1. Cl₅K₂OW (I4mm, #107), lattice fixed to that of Rb₂WOCl₅: HSEsol density of states within about 0.2 eV of the Fermi level 0.372 states/eV per atom
2. Mn₂PtSn (F4̄3m, #216): PBEsol+SOC (remark: not the ground state) density of states within about 0.2 eV of the Fermi level 1.562 states/eV per atom, largest spin moment on one atom 3.593 μB, largest orbital moment on one atom, in size 0.060 μB
3. BCo₂In₂La (P4/mmm, #123): DFT (PBEsol) density of states within about 0.2 eV of the Fermi level 0.591 states/eV per atom, spin polarisation near the Fermi level 23.08 %, largest spin moment on one atom 0.660 μB
4. Ag₂CdTe₄V (I4̄2m, #121), uniaxial strain ∥ [001]: -1%: N12 density of states within about 0.2 eV of the Fermi level 0.385 states/eV per atom, spin polarisation near the Fermi level 97.89 %, largest spin moment on one atom 1.093 μB, energy relative to the unstrained cell 0.174 meV/atom, uniaxial stress, positive in tension -0.202 GPa